Calculated properties

DFT (r2SCAN) predicts that Na2ZnSe2 [I-42d, no. 122] has a polar optical phonon (POP) emission time τem for hot electrons of 9.7 fs, a power loss per hot electron to polar optical phonons of 1.483 eV/ps, a hot-electron effective mass of 0.222 mₑ and a dielectric factor 1/ε∞ − 1/ε_0 in the Fröhlich cooling rate of 0.1320.